BaCu4As2 (R-3m) / PET-OMat-S (machine-learned potential) / E_form: -0.33 eV per atom
Ga2SnSi3O11 (P1) / r²SCAN+D3(BJ) (remark: doubtful) / hole effective mass (harmonic mean over directions): 6.067 m_0
Sc4In3N7 (R3m) / PBEsol / calculated band-gap energy: 0.75 eV
Mg3Sc4Ta (P4/mmm) / PBEsol / electronic density of states near the Fermi level (within about 0.2 eV): 1.148 states/eV per atom / Hill-averaged shear modulus G_H: 31.31 GPa / E_VRH: 79.81 GPa / elastic stiffness constant C11: 112.1 GPa / elastic stiffness constant C12: 15.24 GPa / elastic stiffness constant C13: 50.13 GPa
Cs2SnCl5Br (I4mm) / PET-OMat-S+D3(BJ) (machine-learned potential) / E_form: -1.80 eV per atom
Mg6AgZn (I4/mmm) / optB88-vdW / electronic density of states near the Fermi level (within about 0.2 eV): 0.343 states/eV per atom
CsCuSe (Cmcm), uniaxial [100] strain of -2.4% / r²SCAN / atomic volume: 36.3 Å³/atom
CrNiSe2 (P-31m) / r²SCAN (remark: not the ground state; doubtful) / electronic density of states near the Fermi level (within about 0.4 eV): 0.612 states/eV per atom / spin polarization near the Fermi level: -1.66 % / elastic stiffness constant C11: 64.44 GPa / elastic stiffness constant C12: 89.04 GPa / elastic stiffness constant C13: 38.02 GPa / elastic stiffness constant C33: 106.5 GPa
K4Ca4Bi3As (I4mm) / r²SCAN (remark: doubtful) / hole effective mass (harmonic mean over directions): 3.791 m_0
W3Te2S4 (P1) / MACE-MPA-0 (machine-learned potential) (remark: doubtful: it includes the strain energy of another functional's geometry) / E_form: -0.52 eV per atom
2H-vanadium(IV) sulfide (P6_3/mmc) / PBEsol+DMFT / largest long-lived d-shell local moment in the paramagnetic state: 0.470 Bohr magnetons / highest instantaneous on-site magnetic moment of the d electrons: 1.802 Bohr magnetons / quasiparticle mass renormalisation: 1.531
Sn3Ge8Si (P3m1), +6.75% shear strain between [11-20] and [0001] / PET-MAD-S 1.6 (machine-learned potential) / min. optical phonon freq. at Γ (imag. as negative): 33.27 cm-1
RuCuGa2 (P4/mmm), at the lattice parameters of RuIrGa2 / LDA (VWN) / electronic density of states near the Fermi level (within about 0.2 eV): 0.495 states/eV per atom / mean Fermi velocity ⟨v_F⟩: 5.317 10⁵ m/s
K2TeSOF4 (Cm), at the lattice parameters of Rb2TeSOF4 / DD-RSH-CAM+SOC / calculated E_g (direct): 5.967 eV
LaAgSb (P63/mmc) / MACE-MPA-0 (machine-learned potential) / Hill-averaged shear modulus G_H: 24.66 GPa / E_VRH: 64.97 GPa / ν (Hill average): 0.318 / isotropic aggregate V_P: 3.482 km s⁻¹ / polycrystalline shear wave velocity: 1.801 km s⁻¹ / θ_D from elastic constants: 200.5 K
VTa5Pt2 (P-4m2) / r²SCAN / D_calc: 16.70 g/cm³ / mean NN distance: 2.625 Å / unit-cell parameter a: 5.135 Å / unit cell dimension c: 5.076 Å / average of the 14 shortest interatomic distances from the V site: 2.970 Å